DFT results

| Crystal | Symmetry | Case | Method | Result |
|---|---|---|---|---|
| Cu3TaTe4 | P-42m, no. 111 | temperature: 600, bands: hse06, carriers: holes, doping: 19 | AMSET without the carriers' screening of phonons (r2SCAN's bands fitted to HSE06's, with spin-orbit coupling) | share of polar phonons in the pure crystal's scattering of holes at 600 K 91 %; rate at which polar phonons scatter holes in the pure crystal at 600 K 94.3 per ps; Seebeck coefficient with 10¹⁹ holes per cm³ at 600 K by AMSET 379 μV/K |
| Ag3NSeO3 | R3c, no. 161 | - | AMSET without the carriers' screening of phonons (r2SCAN's bands fitted to HSE06's, with spin-orbit coupling) | share of polar phonons in the pure crystal's scattering of holes at 600 K 90 %; ratio of the best axis's peak power factor with holes at 600 K by AMSET to the worst axis's at that doping 1.9; peak power factor with holes at 600 K by AMSET along the best axis 5.4 μW/(cm K²); conductivity with 10¹⁹ holes per cm³ at 600 K by AMSET 2 S/cm; mobility with 10¹⁹ holes per cm³ at 600 K by AMSET 1 cm²/(V s) |
| ZrI2 | P63/mmc, no. 194 | temperature: 600, bands: hse06, carriers: holes, doping: 19 | AMSET without the carriers' screening of phonons (r2SCAN's bands fitted to HSE06's, with spin-orbit coupling) | share of polar phonons in the pure crystal's scattering of holes at 600 K 72 %; rate at which polar phonons scatter holes in the pure crystal at 600 K 1.1 per ps; Seebeck coefficient with 10¹⁹ holes per cm³ at 600 K by AMSET 407 μV/K |
| LaY3Rh3PtSbTe3 | R3m, no. 160 | - | AMSET without the carriers' screening of phonons (r2SCAN's bands fitted to HSE06's, with spin-orbit coupling) | share of polar phonons in the pure crystal's scattering of holes at 600 K 96 %; ratio of the best axis's peak power factor with holes at 600 K by AMSET to the worst axis's at that doping 1.1; peak power factor with holes at 600 K by AMSET along the best axis 33.6 μW/(cm K²); conductivity with 10¹⁹ holes per cm³ at 600 K by AMSET 315 S/cm; mobility with 10¹⁹ holes per cm³ at 600 K by AMSET 197 cm²/(V s) |
| AuGa5Te8 | P-42m | temperature: 600, bands: hse06, carriers: holes, doping: 19 | AMSET without the carriers' screening of phonons (r2SCAN's bands fitted to HSE06's, with spin-orbit coupling) | share of polar phonons in the pure crystal's scattering of holes at 600 K 81 %; rate at which polar phonons scatter holes in the pure crystal at 600 K 77.3 per ps; conductivity with 10¹⁹ holes per cm³ at 600 K by AMSET 35 S/cm; Seebeck coefficient with 10¹⁹ holes per cm³ at 600 K by AMSET 400 μV/K |
| AuAlSnTe4 | C2, no. 5 | - | AMSET without the carriers' screening of phonons (r2SCAN's bands fitted to HSE06's, with spin-orbit coupling) | share of polar phonons in the pure crystal's scattering of holes at 600 K 73 %; ratio of the best axis's peak power factor with holes at 600 K by AMSET to the worst axis's at that doping 2.7; peak power factor with holes at 600 K by AMSET along the best axis 17.0 μW/(cm K²); conductivity with 10¹⁹ holes per cm³ at 600 K by AMSET 20 S/cm; mobility with 10¹⁹ holes per cm³ at 600 K by AMSET 12 cm²/(V s) |
| PbBi2Te4 | R-3m, no. 166 | temperature: 600, bands: hse06, carriers: holes, doping: 19 | AMSET without the carriers' screening of phonons (r2SCAN's bands fitted to HSE06's, with spin-orbit coupling) | share of polar phonons in the pure crystal's scattering of holes at 600 K 74 %; rate at which polar phonons scatter holes in the pure crystal at 600 K 84.7 per ps; conductivity with 10¹⁹ holes per cm³ at 600 K by AMSET 182 S/cm; Seebeck coefficient with 10¹⁹ holes per cm³ at 600 K by AMSET 258 μV/K |
| CuHg2AlTe4 | Pmn21, no. 31 | - | AMSET without the carriers' screening of phonons (r2SCAN's bands fitted to HSE06's, with spin-orbit coupling) | share of polar phonons in the pure crystal's scattering of holes at 600 K 96 %; ratio of the best axis's peak power factor with holes at 600 K by AMSET to the worst axis's at that doping 1.1; peak power factor with holes at 600 K by AMSET along the best axis 12.8 μW/(cm K²); conductivity with 10¹⁹ holes per cm³ at 600 K by AMSET 32 S/cm; mobility with 10¹⁹ holes per cm³ at 600 K by AMSET 20 cm²/(V s) |
| GaAl2Sb3 | Cc, no. 9 | - | AMSET without the carriers' screening of phonons (r2SCAN's bands fitted to HSE06's, with spin-orbit coupling) | share of polar phonons in the pure crystal's scattering of holes at 600 K 84 %; ratio of the best axis's peak power factor with holes at 600 K by AMSET to the worst axis's at that doping 1.0; peak power factor with holes at 600 K by AMSET along the best axis 35.0 μW/(cm K²); conductivity with 10¹⁹ holes per cm³ at 600 K by AMSET 209 S/cm; mobility with 10¹⁹ holes per cm³ at 600 K by AMSET 131 cm²/(V s) |
| Sc4C3 | I-43d, no. 220 | - | AMSET without the carriers' screening of phonons (r2SCAN's bands fitted to HSE06's, with spin-orbit coupling) | share of polar phonons in the pure crystal's scattering of holes at 600 K 97 %; ratio of the best axis's peak power factor with holes at 600 K by AMSET to the worst axis's at that doping 1.0; peak power factor with holes at 600 K by AMSET along the best axis 26.3 μW/(cm K²); conductivity with 10¹⁹ holes per cm³ at 600 K by AMSET 205 S/cm; mobility with 10¹⁹ holes per cm³ at 600 K by AMSET 128 cm²/(V s) |
| Ag2GaBO4 | I-4, no. 82 | - | AMSET without the carriers' screening of phonons (r2SCAN's bands fitted to HSE06's, with spin-orbit coupling) | share of polar phonons in the pure crystal's scattering of holes at 600 K 88 %; ratio of the best axis's peak power factor with holes at 600 K by AMSET to the worst axis's at that doping 1.8; peak power factor with holes at 600 K by AMSET along the best axis 3.0 μW/(cm K²); conductivity with 10¹⁹ holes per cm³ at 600 K by AMSET 1 S/cm; mobility with 10¹⁹ holes per cm³ at 600 K by AMSET 0.0 cm²/(V s) |
| CdTe | P6422, no. 181 | - | AMSET without the carriers' screening of phonons (r2SCAN's bands fitted to HSE06's, with spin-orbit coupling) | share of polar phonons in the pure crystal's scattering of holes at 600 K 96 %; ratio of the best axis's peak power factor with holes at 600 K by AMSET to the worst axis's at that doping 2.5; peak power factor with holes at 600 K by AMSET along the best axis 16.8 μW/(cm K²); conductivity with 10¹⁹ holes per cm³ at 600 K by AMSET 37 S/cm; mobility with 10¹⁹ holes per cm³ at 600 K by AMSET 23 cm²/(V s) |
| CuSbTe2 | C2/m, no. 12 | - | AMSET without the carriers' screening of phonons (r2SCAN's bands fitted to HSE06's, with spin-orbit coupling) | share of polar phonons in the pure crystal's scattering of holes at 600 K 84 %; ratio of the best axis's peak power factor with holes at 600 K by AMSET to the worst axis's at that doping 4.5; peak power factor with holes at 600 K by AMSET along the best axis 36.4 μW/(cm K²); conductivity with 10¹⁹ holes per cm³ at 600 K by AMSET 66 S/cm; mobility with 10¹⁹ holes per cm³ at 600 K by AMSET 41 cm²/(V s) |
| CdZnSbAs | Pca21, no. 29 | - | AMSET without the carriers' screening of phonons (r2SCAN's bands fitted to HSE06's, with spin-orbit coupling) | share of polar phonons in the pure crystal's scattering of holes at 600 K 97 %; ratio of the best axis's peak power factor with holes at 600 K by AMSET to the worst axis's at that doping 3.2; peak power factor with holes at 600 K by AMSET along the best axis 42.2 μW/(cm K²); conductivity with 10¹⁹ holes per cm³ at 600 K by AMSET 163 S/cm; mobility with 10¹⁹ holes per cm³ at 600 K by AMSET 102 cm²/(V s) |
| HgZn2Sb3 | P21/c, no. 14 | - | AMSET without the carriers' screening of phonons (r2SCAN's bands fitted to HSE06's, with spin-orbit coupling) | share of polar phonons in the pure crystal's scattering of holes at 600 K 89 %; ratio of the best axis's peak power factor with holes at 600 K by AMSET to the worst axis's at that doping 7.7; peak power factor with holes at 600 K by AMSET along the best axis 78.2 μW/(cm K²); conductivity with 10¹⁹ holes per cm³ at 600 K by AMSET 92 S/cm; mobility with 10¹⁹ holes per cm³ at 600 K by AMSET 57 cm²/(V s) |
| Cd4Te3S | Pmm2 | - | AMSET without the carriers' screening of phonons (r2SCAN's bands fitted to HSE06's, with spin-orbit coupling) | share of polar phonons in the pure crystal's scattering of holes at 600 K 92 %; ratio of the best axis's peak power factor with holes at 600 K by AMSET to the worst axis's at that doping 4.5; peak power factor with holes at 600 K by AMSET along the best axis 11.5 μW/(cm K²); conductivity with 10¹⁹ holes per cm³ at 600 K by AMSET 24 S/cm; mobility with 10¹⁹ holes per cm³ at 600 K by AMSET 15 cm²/(V s) |
| MgCd3Se4 | P-43m | - | AMSET without the carriers' screening of phonons (r2SCAN's bands fitted to HSE06's, with spin-orbit coupling) | share of polar phonons in the pure crystal's scattering of holes at 600 K 95 %; ratio of the best axis's peak power factor with holes at 600 K by AMSET to the worst axis's at that doping 1.0; peak power factor with holes at 600 K by AMSET along the best axis 8.7 μW/(cm K²); conductivity with 10¹⁹ holes per cm³ at 600 K by AMSET 12 S/cm; mobility with 10¹⁹ holes per cm³ at 600 K by AMSET 8 cm²/(V s) |
| Mg4HgCd2ZnSb16 | P1, no. 1 | - | AMSET without the carriers' screening of phonons (r2SCAN's bands fitted to HSE06's, with spin-orbit coupling) | share of polar phonons in the pure crystal's scattering of holes at 600 K 77 %; ratio of the best axis's peak power factor with holes at 600 K by AMSET to the worst axis's at that doping 38.2; peak power factor with holes at 600 K by AMSET along the best axis 35.1 μW/(cm K²); conductivity with 10¹⁹ holes per cm³ at 600 K by AMSET 76 S/cm; mobility with 10¹⁹ holes per cm³ at 600 K by AMSET 47 cm²/(V s) |
| BiRhTe | P213, no. 198 | temperature: 600, bands: hse06, carriers: holes, doping: 19 | AMSET without the carriers' screening of phonons (r2SCAN's bands fitted to HSE06's, with spin-orbit coupling) | share of polar phonons in the pure crystal's scattering of holes at 600 K 78 %; rate at which polar phonons scatter holes in the pure crystal at 600 K 20.2 per ps; Seebeck coefficient with 10¹⁹ holes per cm³ at 600 K by AMSET 298 μV/K |
| MgCd4Te5 | I-4m2 | - | AMSET without the carriers' screening of phonons (r2SCAN's bands fitted to HSE06's, with spin-orbit coupling) | share of polar phonons in the pure crystal's scattering of holes at 600 K 95 %; ratio of the best axis's peak power factor with holes at 600 K by AMSET to the worst axis's at that doping 4.3; peak power factor with holes at 600 K by AMSET along the best axis 10.2 μW/(cm K²); conductivity with 10¹⁹ holes per cm³ at 600 K by AMSET 22 S/cm; mobility with 10¹⁹ holes per cm³ at 600 K by AMSET 14 cm²/(V s) |
| As4S3 | R3m, no. 160 | temperature: 600, bands: hse06, carriers: holes, doping: 21 | AMSET (r2SCAN's bands fitted to HSE06's, with spin-orbit coupling) | share of polar phonons in the pure crystal's scattering of holes at 600 K 62 %; rate at which polar phonons scatter holes in the pure crystal at 600 K 92.1 per ps; Seebeck coefficient with 10²¹ holes per cm³ at 600 K by AMSET 124 μV/K |
| AgCuSiTe3 | Cc, no. 9 | temperature: 600, bands: hse06, carriers: holes, doping: 19 | AMSET without the carriers' screening of phonons (r2SCAN's bands fitted to HSE06's, with spin-orbit coupling) | share of polar phonons in the pure crystal's scattering of holes at 600 K 88 %; rate at which polar phonons scatter holes in the pure crystal at 600 K 27.9 per ps; Seebeck coefficient with 10¹⁹ holes per cm³ at 600 K by AMSET 298 μV/K |
| CaLa2Te4 | I-42d, no. 122 | - | AMSET without the carriers' screening of phonons (r2SCAN's bands fitted to HSE06's, with spin-orbit coupling) | share of polar phonons in the pure crystal's scattering of holes at 600 K 98 %; ratio of the best axis's peak power factor with holes at 600 K by AMSET to the worst axis's at that doping 1.4; peak power factor with holes at 600 K by AMSET along the best axis 8.1 μW/(cm K²); conductivity with 10¹⁹ holes per cm³ at 600 K by AMSET 18 S/cm; mobility with 10¹⁹ holes per cm³ at 600 K by AMSET 12 cm²/(V s) |
| BiSbTe3 | R3m, no. 160 | temperature: 600, bands: hse06, carriers: holes, doping: 19 | AMSET without the carriers' screening of phonons (r2SCAN's bands fitted to HSE06's, with spin-orbit coupling) | share of polar phonons in the pure crystal's scattering of holes at 600 K 82 %; rate at which polar phonons scatter holes in the pure crystal at 600 K 71.0 per ps; conductivity with 10¹⁹ holes per cm³ at 600 K by AMSET 284 S/cm; Seebeck coefficient with 10¹⁹ holes per cm³ at 600 K by AMSET 95 μV/K |
| Ba3CeSe7 | Imm2, no. 44 | - | AMSET without the carriers' screening of phonons (r2SCAN's bands fitted to HSE06's, with spin-orbit coupling) | share of polar phonons in the pure crystal's scattering of holes at 600 K 96 %; ratio of the best axis's peak power factor with holes at 600 K by AMSET to the worst axis's at that doping 2.4; peak power factor with holes at 600 K by AMSET along the best axis 2.3 μW/(cm K²); conductivity with 10¹⁹ holes per cm³ at 600 K by AMSET 1 S/cm; mobility with 10¹⁹ holes per cm³ at 600 K by AMSET 1 cm²/(V s) |
| Zn13Sb10 | C2, no. 5 | temperature: 600, bands: hse06, carriers: holes, doping: 19 | AMSET without the carriers' screening of phonons (r2SCAN's bands fitted to HSE06's, with spin-orbit coupling) | share of polar phonons in the pure crystal's scattering of holes at 600 K 90 %; rate at which polar phonons scatter holes in the pure crystal at 600 K 46.0 per ps; conductivity with 10¹⁹ holes per cm³ at 600 K by AMSET 108 S/cm; Seebeck coefficient with 10¹⁹ holes per cm³ at 600 K by AMSET 365 μV/K |
| BiSiTe3 | R-3, no. 148 | temperature: 600, bands: hse06, carriers: holes, doping: 19 | AMSET without the carriers' screening of phonons (r2SCAN's bands fitted to HSE06's, with spin-orbit coupling) | share of polar phonons in the pure crystal's scattering of holes at 600 K 94 %; rate at which polar phonons scatter holes in the pure crystal at 600 K 120.4 per ps; conductivity with 10¹⁹ holes per cm³ at 600 K by AMSET 41 S/cm; Seebeck coefficient with 10¹⁹ holes per cm³ at 600 K by AMSET 303 μV/K |
| MgGa2SiAs4 | I-42m, no. 121 | - | AMSET without the carriers' screening of phonons (r2SCAN's bands fitted to HSE06's, with spin-orbit coupling) | share of polar phonons in the pure crystal's scattering of holes at 600 K 90 %; ratio of the best axis's peak power factor with holes at 600 K by AMSET to the worst axis's at that doping 1.1; peak power factor with holes at 600 K by AMSET along the best axis 31.6 μW/(cm K²); conductivity with 10¹⁹ holes per cm³ at 600 K by AMSET 73 S/cm; mobility with 10¹⁹ holes per cm³ at 600 K by AMSET 45 cm²/(V s) |